compound; symmetry; method; result
monoclinic iridium(IV) iodide (IrI4); C2/m, no. 12; r2SCAN+rVV10; "mean Bader effective charge Q_B of Ir 0.16 e; mean Bader effective charge Q_B of I -0.04 e"
tetragonal Ni12CuSb3; P4/mmm, no. 123; r2SCAN; "mean Bader effective charge Q_B of Ni -0.09 e; mean Bader effective charge Q_B of Cu 0.03 e; mean Bader effective charge Q_B of Sb 0.34 e"